First-principles data

Crystal; Space group; Functional; Result
Bi1 Te1 Ti3; P2₁/m; r2SCAN meta-GGA; net moment 0.00 μB/atom
As4 Cd1; P2₁/c; r2SCAN+rVV10; energy of formation -0.07 eV/atom